HSE06 gives BaLiCuAs2 (space group P4/nmm) an average volume per atom of 20.9 Å3/atom.

HSE06 gives Eu2Zn4SiGe3 (space group Amm2) (remark: doubtful: it includes the strain energy of another functional's geometry) a formation energy per atom of -0.38 eV per atom.

r²SCAN gives the neutral La vacancy (V_{La}) in La2CoPdC (space group P4/mmm) (supercell of 30 atoms) a density of states N(E) averaged over approximately E_F ± 0.4 eV of 0.517 states/eV per atom.

SCAN+rVV10 predicts that Li replacing Si (Li_{Si}) (9-fold site) in Pt2Si (space group P31m) (1 of 9 replaced) (remark: doubtful: it includes the strain energy of another functional's geometry) has an energy of substitution of 1.34 eV.

PET-OMat-S (machine-learned potential) gives BaCu2Al(10-10) (space group P6_3/mmc) (11.1 Å thick film) a surface energy per unit area of 0.92 J m-2.

r²SCAN gives Sb replacing Po (Sb_{Po}) in Cs2PoCl2Br4 (space group I4/mmm) (1 of 4 replaced) a calculated largest gap near E_F of 1.635 eV and a calculated energy of the lowest unoccupied state relative to the highest occupied state of 0.355 eV.

rev-vdW-DF2 gives Ga4TeSe2S (space group Pm) a compression modulus of 28 GPa.

r²SCAN gives a neutral La-on-Au antisite defect (La_{Au}) (site 1 of 3) in La2Au4GaSi3 (space group P-4m2) (supercell of 30 atoms) a density of states N(E) averaged over approximately E_F ± 0.4 eV of 0.349 states/eV per atom.

PBEsol+DMFT gives LiNi2Si(1 1 0) (space group Fm-3m) (3.9 Å thick film) a maximum dynamically screened moment of a d shell in the paramagnetic state of 0.035 Bohr magnetons, an instantaneous d-shell moment (maximum over sites) of 0.948 Bohr magnetons and a mass enhancement m*/m of 1.232.

PBEsol gives SnZnCrSe4 (space group Imma) a density of states N(E) averaged over approximately E_F ± 0.4 eV of 0.299 states/eV per atom, a spin polarization ratio near the Fermi energy of 10.56 % and a largest single-site spin moment (m_max) of 2.660 Bohr magnetons.

r²SCAN gives CuSnSb (space group F-43m) a unit-cell edge length a of 6.511 Å, a density of 7.316 g/cm^3, a mean nearest-neighbour distance of 2.819 Å and a shortest interatomic distance of 2.819 Å.

OFR2 gives Ir2ZnAl (space group P4/mmm) a density of states N(E) averaged over approximately E_F ± 0.4 eV of 0.330 states/eV per atom.

PBEsol gives Rb2N3I(1 0 0) (space group P4/mbm) (12.4 Å thick film) a calculated smallest direct gap of 4.015 eV.

MACE-MPA-0 (machine-learned potential) predicts that Y2NiIn(1 1 0) (space group P4/mmm) (9.6 Å thick film) has a surface energy per unit area of 0.88 J m-2.

r²SCAN gives a (100) film of Pd7Ni5 (about 11 Å thick, with Co for the outermost Ni) a work function Φ of 4.76 eV.

LDA predicts that Co3Pt3Ni2 (space group Immm) has a density of states N(E) averaged over approximately E_F ± 0.2 eV of 1.320 states/eV per atom, a spin polarization ratio near the Fermi energy of -61.68 % and a largest single-site spin moment (m_max) of 1.721 Bohr magnetons.